Compound; Space group; Functional; Remark; Mixing enthalpy with respect to Cm Cd3Zn3S4Se2 and Cm Cd3Zn3Te4Se2 [meV atom⁻¹]
Cd3Zn3Te2S2Se2; Cm, No. 8; PBEsol+D3(BJ); doubtful: it includes the strain energy of another functional's geometry; 18.87